First-principles data

Crystal, Symmetry, Theory, Electron band mass [m_0]
ordered Mo0.75W0.25O3, #75, DFT (PBEsol), 0.21